DFT results

gas-phase dissociation allyl⁺ → CH2CHCH + H⁺, parent molecule: allyl radical by ωB97M-V//ωB97X-D3(BJ) (remark: not checked against measurements) → ΔE of dissociation at 0 K 10.10 eV
O-decorated Σ11 (113)[1-10] STGB of FCC Ir, substitutional (Ir replaced), solute loading 8.16 atoms per nm² by PBEsol + Landauer transport (remark: the same calculation in r2SCAN missed its lab check on pure metals' clean boundaries; the solute changed the boundary's structure) → solute contribution to the specific grain boundary resistance 0.521 fΩ m², RA product 0.802 fΩ m², average probability of electron reflection 62.2 %, ballistic Landauer conductance per unit area 0.7754 ×10¹⁵ S/m²
hydroxylated (0001) surface of α-quartz SiO2 with 9.7 geminal Si-OH groups per nm², etch step (*O)SiF3 + NH3(g) → *OH + SiF3(NH2)(g) (NH3 breaking the last Si-O back bond; once the site has reacted with 1 HF), in-plane cell area of 1.44 nm² by HSE06-D3(BJ)//r2SCAN+rVV10 with a ωB97M-V cluster correction (remark: not checked against measurements; a better way to the gas may need less) → desorption energy of the gas-phase product 0.81 eV
amorphous InGaZnO4 with 6.9 OH per nm², N atom (in C8H25N4Sn; bonded to 2 C and Sn; one of 2 alike) of reacted Sn(NMe2)4 (turned into C8H25N4Sn (with H from the slab, on Ga and O)), coverage 0.86 per nm² by HSE06 ΔSCF on r2SCAN+rVV10 geometries (remark: not checked against measurements; one small patch, and a learned potential made the glass; the surface is metastable, as it has a lower form; other products may be lower) → N 1s core-level shift relative to N bonded to 2 C and Sn in gas-phase Sn(NMe2)4 -0.05 eV
cubic Au [Fm-3m], isolated 0.48 nm thick (111) slab, 2-layer slab by r²SCAN (remark: this method missed its lab check on elements' work functions) → Φ 5.45 eV
t-HfO2 (space group P42/nmc) co-doped with 6.25% La and 6.25% Al on cation sites plus 3.12% compensating V_O per O site, cell and ions relaxed to zero stress, single Hf28La2Al2O62 SQS cell by r2SCAN+rVV10 (remark: the tetragonal cell is distorted, and is tetragonal only on average) → Z*(La), mean 4.25 e, Z*(Hf), mean 5.16 e, Z*(Al), mean 3.09 e, Z*(O), mean -2.57 e
one Ru atom on free-standing monolayer 1T-PtSe2 with two Se vacancies, one in each face and as close as they can be by RPBE on r2SCAN+rVV10 geometries (remark: the same calculation in r2SCAN+rVV10 missed its lab check) → transition-state energy relative to the isolated atom, for passage through the sheet -3.03 eV, energy relative to an adatom on the pristine sheet at the transition state for passing through -0.43 eV
aqueous [Co(NO3)(H2O)5]⁺, octahedral, quartet, ligand bound by 1 O; ligand, in any protonation state: nitrate by ωB97M-V/SMD//B3LYP-D4 with 12 explicit outer waters → net intrinsic atomic orbital charge of the outer-sphere water molecules 0.35 e
pair of neutral Be and C atoms in vacuum, lowest state found, impact parameter b = 0, vs. Ecm by scalar-relativistic ωB97M-V (remark: not checked against measurements) → distance of closest approach r0 at E = 1 eV 1.222 angstrom, distance of closest approach r0 at E = 3 eV 1.133 angstrom, distance of closest approach r0 at E = 10 eV 0.947 angstrom, distance of closest approach r0 at E = 30 eV 0.710 angstrom, distance of closest approach r0 at E = 100 eV 0.4548 angstrom, distance of closest approach r0 at E = 300 eV 0.2929 angstrom
H-covered Si(110) surface, apart from the reacting sites, reaction SiH2Cl2(g) → SiH2Cl* + Cl* (dissociative adsorption) at two bonded surface atoms (bare Si and bare Si), surface supercell of 1.25 nm² by transition-state theory on rev-vdW-DF2//r2SCAN+rVV10 (remark: r2SCAN+rVV10 missed its lab check on barriers) → log10 of the rate constant in s⁻¹ from the adsorbed state at 800 °C 11.3, log10 of the rate constant in s⁻¹ from the adsorbed state at 1000 °C 11.4
zircon-type ZrSiO4, silicon vacancy, lowest-energy configuration for each charge state by DD-r2SCAN (remark: not checked against measurements) → min eig(Pij), elastic dipole tensor, q = -4, EF − E_VBM = 0 (positive for expansion) 18.4 eV, intermediate principal value of the elastic dipole tensor (positive = expansive) for charge state -4, Fermi level at the VBM 18.4 eV, maximum eigenvalue of the elastic dipole tensor Pij for q = -4 and EF = E_VBM (positive = expansive) 31.5 eV
gas-phase dissociative electron attachment e⁻ + iPr-amd → (CH3)2CHNC(CH3)NC(CH3)2 + H⁻, parent molecule: the neutral radical of the N,N'-diisopropylacetamidinato ligand by PBE0-D3(BJ)//ωB97X-D3(BJ) (remark: not checked against measurements) → thermodynamic energy threshold E_thr at 0 K 0.80 eV
the gas-phase dissociation GaMe2(NH2) → GaMe2 + NH2 by ωB97M-V//ωB97X-D3(BJ) (remark: not checked against measurements) → bond dissociation energy D_0 3.98 eV
Σ5 (310)[001] symmetric tilt grain boundary in rock-salt TiC by PBEsol + Landauer transport (remark: the same calculation in r2SCAN missed its lab check on pure metals' clean boundaries) → RA product 23.5 fΩ m², average probability of electron reflection 88.1 %, ballistic Landauer conductance per unit area 0.03742 ×10¹⁵ S/m²
a-Ga-Zn-O (cation ratio Ga:Zn = 1:1), Ga atom (bonded to 5 O at 1.84 to 2.14 Å), non-defective cell, melt-quench realization 2 by HSE06 on r2SCAN geometries (remark: such values missed their lab check; a learned potential made the glass) → ⁷¹Ga quadrupole coupling constant (C_Q) -13.9 MHz
gas-phase dissociation WO2(OEt)2 → WO(OEt)2 + O by ωB97M-V//ωB97X-D3(BJ) (remark: not checked against measurements) → bond dissociation energy D_0 6.75 eV
CCHCHCCHCHCHCO on Rh(211) by rev-vdW-DF2 → net charge of the adsorbed species by Bader analysis -1.04 e, Δφ on adsorption at 1.07 nm² per adsorbate -0.55 eV, ω_max of the adsorbate (harmonic) 3053 1/cm
bare (100) face of MgO, C atom (bonded to 3 H and In; one of 3 alike) of intact adsorbed InMe3, adsorbed at a surface density of 0.71 × 10¹⁴ per cm² by PBEsol ΔSCF on r2SCAN+rVV10 geometries (remark: its lab check passed, but had no case like this) → binding energy Eb of the carbon 1s level with respect to the vacuum level of the surface without adsorbates (calibrated to one measured line) 288.09 eV
acid dissociation [Ge(C2O4)(OH)2(H2O)2] ⇌ [Ge(C2O4)(OH)3(H2O)]⁻ + H⁺ in water, ligand, in any protonation state: oxalate by LC-ωPBE-D3(BJ)/SMD//B3LYP-D4 with no outer waters and a literature proton hydration energy (remark: the same calculation in ωB97M-V/SMD missed its lab check; the method's mean absolute error on like measurements is 4.1 log units) → acid ionization constant (pK_a) at 25 °C -2.0
AlMe3 adsorbed on hydroxylated monoclinic HfO2(-111), with 2.3 terminal OH, 2.3 bridging OH and 2.3 H2O per nm², adsorbed without dissociation, 0.76/nm² by ωB97M-V//r2SCAN+rVV10 (remark: not checked against measurements; a bond of the surface opens) → adsorption energy referenced to half a gas-phase Al2Me6 dimer -1.15 eV
wurtzite AlN [P63mc], Si on Al's site, charge +1, C3v symmetry, atom: the defect's Si, with 4 N as neighbours by r²SCAN → Einstein frequency along the stiffest axis (all other atoms fixed) 554 1/cm, Einstein-oscillator wavenumber ν̃_E for one atom vibrating along its second-stiffest axis in an otherwise rigid lattice 554 1/cm, lowest vibrational wavenumber from the single-atom partial Hessian (all other atoms frozen) 538 1/cm
α-Al2O3, aluminum vacancy next to fluorine replacing oxygen, charge 0, spin 1, about C1 symmetry, nucleus: Al with 6 O at 1.82 to 1.99 Å, 1.93 Å from the atom with the most spin by DD-PBE0 on HSE06 geometries → aluminum-27 nuclear quadrupole coupling eQV_zz/h 3.23 MHz, ∫(ρ↑ − ρ↓) dV over the atom's Voronoi cell -0.007 electrons
a-Ga-Zn-O (cation ratio Ga:Zn = 2:1), Ga atom (bonded to 6 O; to 5 O without the defect; 3.81 Å from the defect) at an O vacancy holding one H (charge +1; as H on metal; the missing O was bonded to 2 Ga and 1 Zn; nearest metals Ga at 1.8 Å, Zn at 2.0 Å, Ga at 2.5 Å, Zn at 3.1 Å and Ga at 3.3 Å) by HSE06 on r2SCAN geometries (remark: such values missed their lab check; a learned potential made the glass) → ⁷¹Ga quadrupole coupling constant (C_Q) 17.3 MHz
amorphous oxide with a metal composition of In:Ga:Zn = 1:3:2, Zn atom (bonded to 4 O at 1.92 to 2.06 Å) (the higher in coupling of 2 such), non-defective cell, melt-quench realization 3 by r2SCAN with semicore states (remark: such values missed their lab check; a learned potential made the glass) → ⁶⁷Zn quadrupolar coupling constant C_Q 33.7 MHz
O vacancy near the interface of SiO2-on-Si(001) (structure model 2), 0.8 Å into the Si from interface 1, at a site bonded to 2 Si, Fermi level at the VBM of Si, against O2 molecules by r²SCAN (remark: one site in one model; not checked against measurements) → defect formation energy E_f for q = 0 4.07 eV
pair of neutral Ag and Cs atoms in vacuum, state: lowest found, energy reference: free atoms by scalar-relativistic Hartree-Fock (remark: not checked against measurements) → V(r = 2.4 Å) 1.793 eV, V(r = 2.6 Å) 0.873 eV
near-interfacial V_O defect containing 2 added H atoms, a-HfO2 on a-InGaZnO4, depth in a-HfO2 = 5.7 Å, relative to interface 1 by HSE06 (remark: one site in one model) → total spin magnetisation in charge state +2 0.00 μ_B
polar orthorhombic (Pca21) HfO2 with Mg on 9.38% of the cation sites and compensating vacancies on 4.69% of the O sites, stress-free, one quasi-random Hf29Mg3O61 cell by PBEsol (remark: not checked against measurements) → a-axis lattice parameter 5.185 angstrom, b-axis lattice parameter 5.021 angstrom, c 5.050 angstrom
isolated Al atom dissolved in borosilicate glass (B/Si = 4/15), charge state q = 0, lowest-energy site per supercell, averaged over supercells by HSE06 on r2SCAN geometries (remark: not checked against measurements; the glass is a bond-switching model) → insertion energy relative to an isolated Al atom -1.19 eV
pair of neutral N and P atoms in vacuum, lowest state found, impact parameter b = 0, vs. Ecm by scalar-relativistic PBE0 (remark: not checked against measurements) → distance of closest approach r0 at E = 1 eV 1.158 angstrom, distance of closest approach r0 at E = 3 eV 1.127 angstrom, distance of closest approach r0 at E = 10 eV 1.050 angstrom, distance of closest approach r0 at E = 30 eV 0.926 angstrom, distance of closest approach r0 at E = 100 eV 0.721 angstrom, distance of closest approach r0 at E = 300 eV 0.4929 angstrom
Si3N4/GaN(1-100) interface, N atom (bonded to 3 Si at 1.76 to 1.78 Å; 5.5 Å into the amorphous Si3N4 from the interface) in a stack by r2SCAN ΔSCF on HSE06 geometries (remark: atoms' shifts narrowly missed their lab check; one small model of the interface; includes this model's interface dipole) → EB − ⟨EB⟩ for N 1s (average taken inside the GaN) -0.39 eV
the aqueous equilibrium [CrF3(H2O)3] ⇌ [CrF3(OH)(H2O)2]⁻ + H⁺ by ωB97M-V/SMD//B3LYP-D4 with no outer waters and a literature proton hydration energy (remark: this method missed its lab check; the method's mean absolute error on like measurements is 4.1 log units; a structure keeps a stray imaginary mode) → acid ionization constant (pK_a) at 25 °C 6.5, standard Gibbs energy of reaction (ΔrG°) at 25 °C 37.4 kJ mol⁻¹